Calculated properties

WMoS3Se in Cm, 2D slab, 1L; HSE06@PBE (remark: doubtful); ionization potential: 6.04 eV
barium zincate (BaZnO2) in P3121, (10-10) surface, thickness t = 17.0 Å; DFT (LDA); ionization potential: 4.54 eV